Calculated properties

Ba₃Al₂Sb₄ (space group C2/c), temperature: 900, bands: hse06, carriers: holes, doping: 19 by AMSET without the carriers' screening of phonons (r²SCAN's bands fitted to HSE06's, with spin-orbit coupling) => AMSET-calculated hole mobility μh at 900 K 13 cm²/Vs, hole mobility μh at 900 K along the second-highest-mobility axis (AMSET) 8 cm²/Vs, relative contribution of polar optical phonons to hole scattering in the pure crystal at 900 K 97 %, polar optical phonon scattering rate of holes in the pure crystal at 900 K 250.2 per ps, μp from AMSET at 900 K and 10¹⁹ holes/cm³ 12 cm²/Vs, p-type conductivity at p = 10¹⁹ cm⁻³ and 900 K (AMSET) 20 S/cm
La3Cu3Bi4 (space group I-43d), temperature: 900, bands: hse06, carriers: holes, doping: 19 by AMSET without the carriers' screening of phonons (r²SCAN's bands fitted to HSE06's, with spin-orbit coupling) => AMSET-calculated hole mobility μh at 900 K 62 cm²/Vs, hole mobility μh at 900 K along the second-highest-mobility axis (AMSET) 62 cm²/Vs, relative contribution of polar optical phonons to hole scattering in the pure crystal at 900 K 94 %, polar optical phonon scattering rate of holes in the pure crystal at 900 K 32.7 per ps, μp from AMSET at 900 K and 10¹⁹ holes/cm³ 60 cm²/Vs, p-type conductivity at p = 10¹⁹ cm⁻³ and 900 K (AMSET) 484 S/cm
Cu₂SiTe₃ (space group Cmc2₁), temperature: 900, bands: hse06, carriers: holes, doping: 19 by AMSET without the carriers' screening of phonons (r²SCAN's bands fitted to HSE06's, with spin-orbit coupling) => AMSET-calculated hole mobility μh at 900 K 85 cm²/Vs, hole mobility μh at 900 K along the second-highest-mobility axis (AMSET) 94 cm²/Vs, relative contribution of polar optical phonons to hole scattering in the pure crystal at 900 K 85 %, polar optical phonon scattering rate of holes in the pure crystal at 900 K 28.7 per ps, μp from AMSET at 900 K and 10¹⁹ holes/cm³ 61 cm²/Vs, p-type conductivity at p = 10¹⁹ cm⁻³ and 900 K (AMSET) 99 S/cm
Bi₂AsS₂ (space group C2/m) by AMSET without the carriers' screening of phonons (r²SCAN's bands fitted to HSE06's, with spin-orbit coupling) => AMSET-calculated hole mobility μh at 900 K 27 cm²/Vs, AMSET-calculated p-type power factor maximized over carrier concentration at 900 K 4.7 μW/(cm K²), Seebeck coefficient calculated with AMSET at 900 K and a hole concentration of 10¹⁹ cm⁻³ 32 uV/K, maximum p-type thermoelectric figure of merit at 900 K (assumed κL) 0.23, hole mobility μh at 900 K along the second-highest-mobility axis (AMSET) 28 cm²/Vs, polar optical phonon scattering rate of holes in the pure crystal at 900 K 166.9 per ps
Ca₃AlSb₃ (space group Pnma) by AMSET without the carriers' screening of phonons (r²SCAN's bands fitted to HSE06's, with spin-orbit coupling) => AMSET-calculated hole mobility μh at 900 K 18 cm²/Vs, AMSET-calculated p-type power factor maximized over carrier concentration at 900 K 5.8 μW/(cm K²), Seebeck coefficient calculated with AMSET at 900 K and a hole concentration of 10¹⁹ cm⁻³ 312 uV/K, maximum p-type thermoelectric figure of merit at 900 K (assumed κL) 0.41, hole mobility μh at 900 K along the second-highest-mobility axis (AMSET) 21 cm²/Vs, polar optical phonon scattering rate of holes in the pure crystal at 900 K 179.3 per ps
rutile ZnF2 (space group P42/mnm), temperature: 900, bands: hse06, carriers: holes, doping: 19 by AMSET without the carriers' screening of phonons (r²SCAN's bands fitted to HSE06's, with spin-orbit coupling) => AMSET-calculated hole mobility μh at 900 K 0.0 cm²/Vs, hole mobility μh at 900 K along the second-highest-mobility axis (AMSET) 0.0 cm²/Vs, relative contribution of polar optical phonons to hole scattering in the pure crystal at 900 K 94 %, polar optical phonon scattering rate of holes in the pure crystal at 900 K 2159.9 per ps, μp from AMSET at 900 K and 10¹⁹ holes/cm³ 0.0 cm²/Vs, p-type conductivity at p = 10¹⁹ cm⁻³ and 900 K (AMSET) 0.00 S/cm
CsAg₃S₂ (space group P3̄m1), temperature: 900, bands: hse06, carriers: holes, doping: 19 by AMSET without the carriers' screening of phonons (r²SCAN's bands fitted to HSE06's, with spin-orbit coupling) => AMSET-calculated hole mobility μh at 900 K 3 cm²/Vs, hole mobility μh at 900 K along the second-highest-mobility axis (AMSET) 4 cm²/Vs, relative contribution of polar optical phonons to hole scattering in the pure crystal at 900 K 98 %, polar optical phonon scattering rate of holes in the pure crystal at 900 K 619.7 per ps, μp from AMSET at 900 K and 10¹⁹ holes/cm³ 3 cm²/Vs, p-type conductivity at p = 10¹⁹ cm⁻³ and 900 K (AMSET) 5 S/cm
TlCuHfS₃ (space group Cmcm), temperature: 900, bands: hse06, carriers: holes, doping: 19 by AMSET without the carriers' screening of phonons (r²SCAN's bands fitted to HSE06's, with spin-orbit coupling) => AMSET-calculated hole mobility μh at 900 K 3 cm²/Vs, hole mobility μh at 900 K along the second-highest-mobility axis (AMSET) 3 cm²/Vs, relative contribution of polar optical phonons to hole scattering in the pure crystal at 900 K 98 %, polar optical phonon scattering rate of holes in the pure crystal at 900 K 577.8 per ps, μp from AMSET at 900 K and 10¹⁹ holes/cm³ 3 cm²/Vs, p-type conductivity at p = 10¹⁹ cm⁻³ and 900 K (AMSET) 5 S/cm
BaThTe₃ (space group Pnma), temperature: 900, bands: hse06, carriers: holes, doping: 19 by AMSET without the carriers' screening of phonons (r²SCAN's bands fitted to HSE06's, with spin-orbit coupling) => AMSET-calculated hole mobility μh at 900 K 2 cm²/Vs, hole mobility μh at 900 K along the second-highest-mobility axis (AMSET) 3 cm²/Vs, relative contribution of polar optical phonons to hole scattering in the pure crystal at 900 K 97 %, polar optical phonon scattering rate of holes in the pure crystal at 900 K 629.5 per ps, μp from AMSET at 900 K and 10¹⁹ holes/cm³ 2 cm²/Vs, p-type conductivity at p = 10¹⁹ cm⁻³ and 900 K (AMSET) 4 S/cm
YGeSbTe₄ (space group P2₁/m) by AMSET without the carriers' screening of phonons (r²SCAN's bands fitted to HSE06's, with spin-orbit coupling) => AMSET-calculated hole mobility μh at 900 K 7 cm²/Vs, Seebeck coefficient calculated with AMSET at 900 K and a hole concentration of 10¹⁹ cm⁻³ 405 uV/K, hole mobility μh at 900 K along the second-highest-mobility axis (AMSET) 9 cm²/Vs, polar optical phonon scattering rate of holes in the pure crystal at 900 K 234.2 per ps, relative contribution of polar optical phonons to hole scattering in the pure crystal at 900 K 81 %, p-type conductivity at p = 10¹⁹ cm⁻³ and 900 K (AMSET) 11 S/cm
In₃S₂ (space group C2/m), temperature: 900, bands: hse06, carriers: holes, doping: 19 by AMSET without the carriers' screening of phonons (r²SCAN's bands fitted to HSE06's, with spin-orbit coupling) => AMSET-calculated hole mobility μh at 900 K 4 cm²/Vs, hole mobility μh at 900 K along the second-highest-mobility axis (AMSET) 3 cm²/Vs, relative contribution of polar optical phonons to hole scattering in the pure crystal at 900 K 83 %, polar optical phonon scattering rate of holes in the pure crystal at 900 K 425.9 per ps, μp from AMSET at 900 K and 10¹⁹ holes/cm³ 4 cm²/Vs, p-type conductivity at p = 10¹⁹ cm⁻³ and 900 K (AMSET) 6 S/cm
YTa₃S₆ (space group P6₃22), temperature: 900, bands: hse06, carriers: holes, doping: 19 by AMSET without the carriers' screening of phonons (r²SCAN's bands fitted to HSE06's, with spin-orbit coupling) => AMSET-calculated hole mobility μh at 900 K 51 cm²/Vs, hole mobility μh at 900 K along the second-highest-mobility axis (AMSET) 57 cm²/Vs, relative contribution of polar optical phonons to hole scattering in the pure crystal at 900 K 97 %, polar optical phonon scattering rate of holes in the pure crystal at 900 K 65.5 per ps, μp from AMSET at 900 K and 10¹⁹ holes/cm³ 42 cm²/Vs, p-type conductivity at p = 10¹⁹ cm⁻³ and 900 K (AMSET) 68 S/cm
ordered SiTe₀.₅S₀.₅ (space group Cc), temperature: 900, bands: hse06, carriers: holes, doping: 19 by AMSET without the carriers' screening of phonons (r²SCAN's bands fitted to HSE06's, with spin-orbit coupling) => AMSET-calculated hole mobility μh at 900 K 10 cm²/Vs, hole mobility μh at 900 K along the second-highest-mobility axis (AMSET) 6 cm²/Vs, relative contribution of polar optical phonons to hole scattering in the pure crystal at 900 K 91 %, polar optical phonon scattering rate of holes in the pure crystal at 900 K 180.8 per ps, μp from AMSET at 900 K and 10¹⁹ holes/cm³ 9 cm²/Vs, p-type conductivity at p = 10¹⁹ cm⁻³ and 900 K (AMSET) 14 S/cm
In₄S₃ (space group Pnma), temperature: 900, bands: hse06, carriers: holes, doping: 19 by AMSET without the carriers' screening of phonons (r²SCAN's bands fitted to HSE06's, with spin-orbit coupling) => AMSET-calculated hole mobility μh at 900 K 1 cm²/Vs, hole mobility μh at 900 K along the second-highest-mobility axis (AMSET) 1 cm²/Vs, relative contribution of polar optical phonons to hole scattering in the pure crystal at 900 K 92 %, polar optical phonon scattering rate of holes in the pure crystal at 900 K 1086.6 per ps, μp from AMSET at 900 K and 10¹⁹ holes/cm³ 1 cm²/Vs, p-type conductivity at p = 10¹⁹ cm⁻³ and 900 K (AMSET) 1 S/cm
Cs₄NbInP₄ (space group I222), temperature: 900, bands: hse06, carriers: holes, doping: 19 by AMSET without the carriers' screening of phonons (r²SCAN's bands fitted to HSE06's, with spin-orbit coupling) => AMSET-calculated hole mobility μh at 900 K 1 cm²/Vs, hole mobility μh at 900 K along the second-highest-mobility axis (AMSET) 1 cm²/Vs, relative contribution of polar optical phonons to hole scattering in the pure crystal at 900 K 95 %, polar optical phonon scattering rate of holes in the pure crystal at 900 K 898.7 per ps, μp from AMSET at 900 K and 10¹⁹ holes/cm³ 1 cm²/Vs, p-type conductivity at p = 10¹⁹ cm⁻³ and 900 K (AMSET) 2 S/cm